Computed values

C$_{20}$H$_8$S$_2$ in P2$_1$/c, no. 14, at 3 GPa; r2SCAN+D3(BJ); average electron effective mass: 3.21 m₀
CdCaC$_2$O$_6$ in R-3, no. 148, on the lattice of CaMgC2O6; HSE06; average electron effective mass: 1.06 m₀
InK$_2$CsBr$_4$ in I4/mmm, no. 139, at 2 GPa; HSE06; average electron effective mass: 0.44 m₀
TiLi$_2$Cl$_6$ in P-31m, no. 162; r2SCAN-L (remark: doubtful); average electron effective mass: 4.48 m₀
Cs2Ba2PAs in P4mm; LAK; average electron effective mass: 0.33 m₀
Ge$_2$Bi$_2$S$_2$Te$_3$ in R3m, no. 160, +1.6% biaxial strain in the (0001) plane, other dimensions held; r2SCAN+rVV10; average electron effective mass: 0.24 m₀
C12H8AuN5O3 in C2, +1.5% biaxial strain in the (001) plane, other dimensions held; r2SCAN+D3(BJ); average electron effective mass: 3.45 m₀
HgBe2Zn2STe4 in P1; r2SCAN; average electron effective mass: 0.17 m₀
NbTaLa$_2$O$_8$ in C2, no. 5, +0.8% biaxial strain in the (100) plane; PBEsol (remark: doubtful); average electron effective mass: 2.99 m₀
In$_4$SiO$_8$ in C2/m, no. 12, at 12 GPa; PBEsol; average electron effective mass: 0.21 m₀
GeCl$_3$F$_3$Si in C2/m, no. 12, at 1 GPa; r2SCAN+rVV10+SOC; average electron effective mass: 0.78 m₀
Li$_6$PO$_5$I in F-43m, no. 216; LDA; average electron effective mass: 0.53 m₀